Simulation summary

compound & system & method & remark & EB(Hf 4f, with defect) − EB(Hf 4f, same atom without defect) [eV] \\
\hline
Pt(111)/monoclinic HfO2(010)/Pt(111) stack & Hf atom (bonded to 5 O at 1.98 to 2.24 Å and 2 Pt at 3.03 to 3.06 Å; 3.6 Å from the defect's centre; 3.0 Å into the monoclinic HfO2(010) from the electrode's outer plane) at C on O's site (1.3 Å outside the electrode's outer plane) in a stack & LAK ΔSCF on r2SCAN geometries & atoms' shifts narrowly missed their lab check; one small model of the interface; atoms move off their sites; the frozen core made Hf's shifts 21% too large in test molecules & 0.14 \\